[B3LYP] SiGe in Pmm2, +3% biaxial strain in the (001) plane, other dimensions held: computed band gap = 1.45 eV; vs measured: Si0.5Ge0.5 (alloy, amorphous): optical gap = 1.43 eV (film, hydrogenated a-Si,Ge:H, about 50 at.% Ge, magnetron sputtered, Tauc plot)
[rSCAN] rhombohedral LiIn in R-3m (remark: doubtful: it includes the strain energy of another functional's geometry): energy relative to the Fd-3m structure = 134.9 meV/atom
[PET-MAD-S 1.6 (machine-learned potential)] orthorhombic ScNbSi2 in Pmn21, under biaxial strain of +1.2% in the (010) plane: lowest optical phonon at the zone centre (negative if imaginary) = 138.9 cm⁻¹
[PBEsol] tetragonal Nd2CuS4 in I4/mmm: energy of formation = -1.46 eV/atom
[LDA] trigonal TaNBr in P-3m1: density of states within about 0.4 eV of the Fermi level = 0.515 states/eV per atom
[HSE06@PBE] PbSnCl4, two-dimensional (2D) nanosheet, uniaxial Δa/a0 = +2%, with a the shortest lattice vector (remark: doubtful: the step to a band edge, which was taken from another method's bands, may not hold here): ionization energy = 7.42 eV
[PBEsol] monoclinic ordered Sc0.125Al0.875N in Cm: mean distance from the Sc site to its 4 nearest neighbours = 2.033 Å
[HSE06@PBE] wurtzite CdSe in P63mc, -1.6% biaxial strain in the (0001) plane: computed band gap = 1.42 eV; vs measured: unstrained CdSe (P63mc): band gap = 1.74 eV (300 K)